Computed values

PBEsol on HSE06 geometries run on alpha-aluminum oxide (R-3c, No. 167), C–Mg defect pair (C_O–Mg_Al), -1 charge state, S = 1, near-C1 symmetry finished: total spin population on the Al atoms = 0.14 electrons, total spin population on the C atoms = 1.40 electrons, total spin population on the Mg atoms = 0.06 electrons, total spin population on the O atoms = 0.40 electrons